1. GaScAlN2P (Cm): DFT (r2SCAN) (remark: doubtful) hole mass (harmonic mean over directions) 0.505 m_e
2. In4Al4PNAs6 (I-42m): DFT (PBEsol) (remark: doubtful: the gap is so narrow that the bands may be inverted) hole mass (harmonic mean over directions) 0.097 m_e
3. Pb4SeSnTe4 (#166): DFT (LDA) (remark: doubtful) hole mass (harmonic mean over directions) 0.115 m_e
4. Be3HgZn2Te6 (Cm): HSEsol hole mass (harmonic mean over directions) 0.432 m_e
5. InSbSe3 (#36), atomically thin sheet, thickness 1 layer: SCAN hole mass (harmonic mean over directions) 0.324 m_e
6. ordered Sr0.5Ca1.5AuO2Cl (#6): DFT (r2SCAN) (remark: doubtful) hole mass (harmonic mean over directions) 5.847 m_e
7. BrCl3Cs2F2Ge (#42): DFT (PBEsol) hole mass (harmonic mean over directions) 1.181 m_e
8. MgCd3TeSe3 (R3m): DFT (PBEsol) hole mass (harmonic mean over directions) 0.236 m_e, shear modulus (Hill average) 14.43 GPa, Young's modulus (Hill average) 39.32 GPa, highest zone-centre vibration of the computed cell 270.1 cm⁻¹, energy of mixing from MgCd3Te4 and MgCd3Se4 in the P-43m structure 10.97 meV/atom, Poisson's ratio (Hill average) 0.362
9. BrO2SrTl (#11): TASK (remark: doubtful) hole mass (harmonic mean over directions) 3.375 m_e
10. Al2As3Cd3GaSe3 (#8): DFT (PBEsol) hole mass (harmonic mean over directions) 0.153 m_e, shear modulus (Hill average) 26.44 GPa, Young's modulus (Hill average) 69.27 GPa, highest zone-centre vibration of the computed cell 336.6 cm⁻¹, energy of mixing from CdAlAsSe and CdGaAsSe in the R3m structure 1.047 meV/atom, Poisson's ratio (Hill average) 0.310
11. sodium thallium aluminum fluoride NaTl2AlF6 (#225): HSEsol+SOC (remark: doubtful) hole mass (harmonic mean over directions) 1.129 m_e
12. Au2HgSSiTe3 (#8): optPBE-vdW (remark: doubtful) hole mass (harmonic mean over directions) 0.175 m_e
13. rocksaline MgN2W: DFT (r2SCAN) hole mass (harmonic mean over directions) 0.370 m_e
14. CsInBr3 (R-3): DFT (r2SCAN) hole mass (harmonic mean over directions) 0.608 m_e
15. cesium silver rhodium fluoride Cs2AgRhF6 (#225): DFT (PBEsol) (remark: doubtful) hole mass (harmonic mean over directions) 7.335 m_e
16. Ca2Ge3O8 (#12): r2SCAN+D3(BJ)-ATM (remark: doubtful) hole mass (harmonic mean over directions) 2.462 m_e
17. CdSe5Sn5Te (#8): BEEF-vdW hole mass (harmonic mean over directions) 0.183 m_e
18. Fr3FeF6 (Fm-3m): DFT (PBEsol) hole mass (harmonic mean over directions) 1.629 m_e, elastic constant C11 68.44 GPa, elastic constant C12 15.45 GPa, elastic constant C44 -1.02 GPa, largest spin moment on one atom 4.040 μB
19. Pb2SnSeTe2 (P3m1): DFT (PBEsol) (remark: doubtful: the gap is so narrow that the bands may be inverted) hole mass (harmonic mean over directions) 0.073 m_e
20. Zn2MgCdS3Se (Pm): hybrid DFT (HSE06) (remark: doubtful) hole mass (harmonic mean over directions) 0.643 m_e
21. palladium thallium chloride PdTl2Cl6 (#225): DFT (PBEsol) (remark: doubtful) hole mass (harmonic mean over directions) 1.775 m_e
22. Lu3O4P4YZn4 (#6): DFT (r2SCAN) hole mass (harmonic mean over directions) 0.362 m_e, energy of mixing from LuZnPO and YZnPO in the R-3m structure 0.520 meV/atom
23. BeCdMg4S3Te3 (#8): DFT (PBEsol) hole mass (harmonic mean over directions) 0.658 m_e, median energy of the optical transitions 5.283 eV, energy of mixing from Cd5BeS3Te3 and Mg5BeS3Te3 in the Cm structure 12.00 meV/atom
24. Hf2PtNiSi2 (R3m): r2SCAN-L hole mass (harmonic mean over directions) 0.635 m_e
25. AsIn2PS4Se4 (#5): DFT (PBEsol) hole mass (harmonic mean over directions) 0.685 m_e, energy of mixing from InPS2Se2 and InAsS2Se2 in the C2 structure 1.065 meV/atom
26. radium beryllium phosphide RaBe2P2 (#139): BEEF-vdW hole mass (harmonic mean over directions) 0.249 m_e
27. Ca3Sn2PbHg3O6Cl6 (Cm): DFT (r2SCAN) hole mass (harmonic mean over directions) 1.256 m_e, energy of mixing from CaPbHgO2Cl2 and CaSnHgO2Cl2 in the Cm structure -4.373 meV/atom
28. ordered Ba0.75Sr0.25PdTe (#5): DFT (PBEsol) (remark: doubtful: the gap is so narrow that the bands may be inverted) hole mass (harmonic mean over directions) 0.402 m_e
29. potassium thorium gold telluride K2ThAu2Te4 (#12): MS-B86bl (remark: doubtful) hole mass (harmonic mean over directions) 0.335 m_e
30. BiSb3S2Se2Te2 (Pm): r2SCAN+D3(BJ) hole mass (harmonic mean over directions) 0.192 m_e
31. Li4Nb4SO7 (Cm): DFT (PBEsol) hole mass (harmonic mean over directions) 0.688 m_e, energy of mixing from LiNbO2 and LiNbS2 in the P63/mmc structure 65.82 meV/atom
32. barium palladium platinum sulfide Ba2PdPtS12 (#2): r2SCAN-L hole mass (harmonic mean over directions) 1.202 m_e